DFT results

an N dangling bond (backed by three Ga) with S in place of the N near the interface of Si3N4 on the polar faces of GaN, 1.1 Å into the GaN from interface 2, the N face, (000-1), of GaN against Si3N4 | HSE06 (remark: one site in one model; shallow levels aren't counted) | charge state with the lowest formation energy at every Fermi level in the GaN gap: 0.00 e